Ru-Ni-Al compound RuNi2Al3 (Cmmm, orthorhombic); PET-OMat-S (machine-learned potential); Hill-averaged shear modulus GH: 80.29 GPa; E_VRH: 208.2 GPa; Poisson's ratio (Hill): 0.297; speed of sound (longitudinal, polycrystalline): 6.487 km s⁻¹; aggregate shear-wave velocity VS: 3.488 km s⁻¹; elastic Debye temperature θD: 498.9 K
Nb2WVO8 (niobium tungsten vanadium oxide) (P2/m, monoclinic), selenium substitutional on oxygen (Se_O) (next to 2 Nb and 1 W), sublattice concentration 1/16; r2SCAN (remark: doubtful: it includes the strain energy of another functional's geometry); substitutional energy: 5.6 eV
lautite (CuAsS) (Pnma), neutral Cu-on-S antisite, 24-atom cell, from the pure elements; optB88-vdW (remark: doubtful: it includes the strain energy of another functional's geometry); ΔEf: 2.9 eV
Al4As3P (P-43m, cubic); PBEsol+D3(BJ); direction-averaged hole mass mh (harmonic mean): 0.264 m_0; Hill-averaged shear modulus GH: 41.07 GPa; E_VRH: 105.3 GPa; maximum phonon frequency at Γ (simulation cell): 410.1 1/cm; ΔE_mix vs. F-43m AlP and F-43m AlAs: 4.589 meV per atom; Poisson's ratio (Hill): 0.281